Calculated properties

According to BEEF-vdW, MoSe₃Te₃Zr₂ (space group Cm) (remark: not the ground state) has a formation energy from the elements of -0.75 eV per atom.